YTiRuO6 (Pmn21) / PBEsol+U, on the structure from r2SCAN / clamped-ion dielectric permittivity ε(∞) 9.25
LaMnOSb (P4/nmm, no. 129) / r2SCAN / theoretical density 6.35 g/cc / E_compound − E_competing phases -104 meV atom⁻¹ / cohesive energy 5.16 eV atom⁻¹
CaFeNbO6Pb (R3, no. 146) / r2SCAN+U / largest atomic magnetic moment 3.98 μ_B / μ0M 0.00 T / energy of the lowest non-ferromagnetic order relative to the ferromagnetic state -19 meV per magnetic atom
Be6Cu7 (I4/mmm, no. 139) / r2SCAN / net magnetic moment μ 0.00 Bohr magnetons per atom
BSb (F-43m, no. 216), carriers: electrons / PBEsol, with the gap widened to HSE06's / ε∞ (scissor-corrected to the HSE06 gap) 10.2 / static dielectric constant with the band gap corrected to the HSE06 value 10.8
Cs2PbZn (Cmcm, no. 63) / r2SCAN / formation enthalpy -0.23 eV atom⁻¹
NNb11Zr (P4/mmm, no. 123), no spin / r2SCAN / theoretical density 8.32 g/cc / cohesive energy 6.53 eV atom⁻¹ / DOS at EF 1.096 per eV per atom
Cu3In7 (Im-3m, no. 229) / r2SCAN, from the optical spectrum / plasma frequency of the conduction electrons 5.53 eV
IrOs3Ta2Zn2 (Pn-3m, no. 224), gap: HSE06, wavelength: 405, period: 100, width: 30, height: 150 / r2SCAN, with independent particles / film n at 405 nm 4.81 / extinction coefficient κ of the film at a wavelength of 405 nm 3.21
GeMgO6Te (P312, no. 149) / r2SCAN / volume 9.9 Å^3/atom
Sr16Cu8O23 (P-1) / r2SCAN+U (remark: without scattering by spins) / lattice thermal conductivity along the a axis at 300 K from the Boltzmann transport equation with r2SCAN+U 5.59 W/m-K / b-axis κL at 300 K from the phonon BTE with r2SCAN+U 5.08 W/m-K / r²SCAN+U Boltzmann transport lattice thermal conductivity κ_lat along [001] at 300 K 4.86 W/m-K / maximum directional κL at 300 K from the r2SCAN+U phonon Boltzmann transport equation 5.64 W/m-K / average lattice thermal conductivity of the isotopically pure crystal at 300 K (BTE, r2SCAN+U) 5.23 W/m-K
T′-La2O4Pd / r2SCAN / theoretical density 7.11 g/cc / E_compound − E_competing phases 40 meV atom⁻¹ / DOS at EF 0.41 per eV per atom; vs lab value: density = 7.177 g/cm³ (powder, X-ray)
Co2Fe4Se5Te (Pm, no. 6) / r2SCAN / theoretical density 5.26 g/cc / E_compound − E_competing phases 37 meV atom⁻¹ / cohesive energy 3.90 eV atom⁻¹
Bi2Mn2O7 (Fd-3m) / r2SCAN+U / theoretical density 8.13 g/cc / E_compound − E_competing phases 60 meV atom⁻¹
Co3CuN (Pm-3m, no. 221), (100)-oriented surface / r2SCAN / γ_surf 2.02 J/m^2
Ga7InLi8Te16 (P1, no. 1) / r2SCAN+rVV10 / theoretical density 4.67 g/cc / E_compound − E_competing phases 6 meV atom⁻¹ / cohesive energy 3.12 eV atom⁻¹